DFT results

r2SCAN+rVV10 gives scandium oxide (110) covered by Cu15Si4(110) (remark: this method failed a lab check: work of separation) a work per unit area to separate the interface into two free surfaces of 1.56 J m⁻².
r2SCAN+rVV10 gives the rhodium(111)/Ta-terminated tantalum nitride (0001) (tungsten carbide type) interface an interface distance d_int of 2.26 angstrom.
r2SCAN+rVV10 predicts that the iridium(111)/B-terminated aluminium diboride-structured aluminum diboride (0001) interface (remark: this method failed its lab check) has a reversible work per unit area to separate the interface into two free surfaces of 3.96 J m⁻², an effective work of adhesion min(W_sep, 2γ_metal) of 3.96 J m⁻² and an equilibrium wetting angle θ_eq of 69 degrees.
r2SCAN+rVV10 predicts that InGa3N4(010) [wurtzite (11-20)] covered by beryllium selenide (110) has a work per unit area to separate the interface into two free surfaces of 0.97 J m⁻², a shortest film–substrate distance of 1.58 angstrom and an interface dipole potential of 0.48 eV.